Simulation summary

compound & case & theory & average C–Si bond length (3 bonds of the defect C, 64-site supercell, single k-point) [Å] \\
\hline
Si (silicon) & arsenic at a substitutional site paired with carbon at a substitutional site, q = -1, C3v & HSE06 at r2SCAN's lattice & 1.872 \\